Calculated properties

1. HCOOH* dissociation into HCO* and OH* on F-precovered Mo(110) (7.1 F/nm²), 1.12 nm² cell: harmonic transition-state theory on optB88-vdW//rev-vdW-DF2 (remark: the same calculation in rev-vdW-DF2 missed its lab check on clean surfaces' barriers; the barrier may be too high, as the path starts above the reactants' lowest state; the layer rearranges into a higher form than its reference, and a lower one may exist; any barrier to entering the layer is left out) log10 of the reaction probability per collision from the gas (300 °C, if the layer doesn't block it) 0.0
2. elementary step SiClI₃* → SiClI₂* + I* on the Si-terminated (011) surface of MnP-type RhSi (axes b < a < c): harmonic transition-state theory on RPBE//rev-vdW-DF2 (remark: a reactant or product has no intact minimum; further bonds break past the saddle) log10 of the reaction probability per collision from the gas (300 °C) -8.1
3. reaction Ru(EtCp)2* → Ru(EtCp)* + (EtCp)* on Ru(0001) precovered with 3.8 NH per nm², 1.59 nm² cell: harmonic transition-state theory on RPBE//rev-vdW-DF2 (remark: a lower path, on which other bonds change too, may exist; the path may rise further; only an estimate, as no saddle converged; may be too fast, as any rise to the separated fragments isn't counted) log10 of the reaction probability per collision from the gas (300 °C, if the layer doesn't block it) -32.8
4. *CO₂ → *CO + *O on NbSi₂(10-12) (Si-terminated): harmonic transition-state theory on r²SCAN+rVV10//rev-vdW-DF2 (remark: the same calculation in rev-vdW-DF2 missed its lab check on barriers) log10 of the reaction probability per collision from the gas (300 °C) 0.0
5. the reaction Al(CH3)3* → Al(CH3)2* + CH3* on Al-terminated θ-CuAl2(001) precovered with 2.2 hfac per nm², 1.83 nm² cell, hfac: hexafluoroacetylacetonate: harmonic transition-state theory on RPBE//rev-vdW-DF2 (remark: the surface itself rearranges; counts from the reactant's rearranged layer; the search may have missed a lower arrangement of the layer; may be too fast, as any rise to the separated fragments isn't counted) log10 of the reaction probability per collision from the gas (300 °C, if the layer doesn't block it) -20.8
6. fragmentation of surface-bound Al(iPr-amd)I2 into AlI₂ and iPr-amd adsorbates on the (110) face of CoAl (Al/Co-terminated), iPr-amd: N,N'-diisopropylacetamidinate: harmonic transition-state theory on r²SCAN+rVV10//rev-vdW-DF2 (remark: the same calculation in rev-vdW-DF2 missed its lab check on barriers; only an estimate, as no saddle converged; the slab's lower magnetic state isn't used; further bonds break past the saddle) log10 of the reaction probability per collision from the gas (300 °C) -6.8
7. the reaction SiH3OC(CH3)(CHC(CH3)(O))* → SiH2OC(CH3)(CHC(CH3)(O))* + H* on Rh(111): harmonic transition-state theory on rev-vdW-DF2 (remark: this method missed its lab check on barriers; the path may rise further; the barrier may be far too high, as the path may not begin at the reactant's lowest pose; it probably has a faster way to split; only an estimate, as no saddle converged; a reactant or product has no intact minimum; further bonds break past the saddle) log10 of the reaction probability per collision from the gas (300 °C) 0.0
8. the reaction SiH3N(CH3)2* → SiH2N(CH3)2* + H* on Ni/Si-terminated NiSi(111) precovered with 1.7 CH2CHCH2 per nm², 1.16 nm² cell: harmonic transition-state theory on RPBE//rev-vdW-DF2 (remark: may be too fast, as any rise to the separated fragments isn't counted) log10 of the reaction probability per collision from the gas (300 °C, if the layer doesn't block it) -9.4
9. reaction Al(CH3CH(CH2)CH3)3* → Al(CH3CH(CH2)CH3)2* + CH3CH(CH2)CH3* on Al/Ni-terminated NiAl(110) precovered with 3.0 (Cp) per nm², 1.64 nm² cell: harmonic transition-state theory on RPBE//rev-vdW-DF2 (remark: the barrier may be too high, as the path starts above the reactants' lowest state; the saddle has no imaginary mode on a rigid slab; may be too fast, as any rise to the separated fragments isn't counted) log10 of the reaction probability per collision from the gas (300 °C, if the layer doesn't block it) -39.7
10. F–H bond scission in adsorbed HF on Ir(211) with a F precoverage of 14.6 × 10^14 cm⁻², 1.09 nm² cell: harmonic transition-state theory on r²SCAN+rVV10//rev-vdW-DF2 (remark: the same calculation in rev-vdW-DF2 missed its lab check on clean surfaces' barriers; the layer has a lower arrangement that the search missed; the layer rearranges into a higher form than its reference, and a lower one may exist; only an estimate, as no saddle converged) log10 of the reaction probability per collision from the gas (300 °C, if the layer doesn't block it) -11.1
11. the reaction Si2H6* → SiH3SiH2* + H* on Si-terminated hexagonal MoSi2(10-11): harmonic transition-state theory on RPBE//rev-vdW-DF2 (remark: the saddle is mainly another motion than the bond's breaking) log10 of the reaction probability per collision from the gas (300 °C) -8.3
12. the reaction Si3H8* → SiH3SiH2SiH2* + H* on Si-terminated TiSi(210) (axes b < c < a): harmonic transition-state theory on rev-vdW-DF2 (remark: this method missed its lab check on barriers; it probably has a faster way to split) log10 of the reaction probability per collision from the gas (300 °C) 0.0
13. surface reaction H₂O_ad → OH_ad + H_ad on Al-terminated RuAl(100) in the presence of 20.5 coadsorbed O per nm², 1.07 nm² cell: harmonic transition-state theory on optB88-vdW//rev-vdW-DF2 (remark: the same calculation in rev-vdW-DF2 missed its lab check on clean surfaces' barriers; the layer has a lower arrangement that the search missed; the barrier may be too high, as the path starts above the reactants' lowest state; the surface itself rearranges; the layer rearranges into a higher form than its reference, and a lower one may exist; may include a further rebuilding of the surface) log10 of the reaction probability per collision from the gas (300 °C, if the layer doesn't block it) -9.8
14. *Si₃H₈ → *SiH₃SiH₂SiH₂ + *H on CoSi₂(111) (Si-terminated): harmonic transition-state theory on rev-vdW-DF2 (remark: this method missed its lab check on barriers; the saddle is mainly another motion than the bond's breaking) log10 of the reaction probability per collision from the gas (300 °C) -2.3
15. the reaction SiH3Cl* → SiH3* + Cl* on Si-terminated C54-TiSi2(111) precovered with 10.3 Cl per nm², 1.36 nm² cell: harmonic transition-state theory on rev-vdW-DF2 (remark: this method missed its lab check on clean surfaces' barriers; the layer has a lower arrangement that the search missed; the barrier may be too high, as the path starts above the reactants' lowest state; the surface itself rearranges; counts from the reactant's rearranged layer; the top may be too high, as its layer is in a higher form than the reactant's; may include a further rebuilding of the surface) log10 of the reaction probability per collision from the gas (300 °C, if the layer doesn't block it) -22.4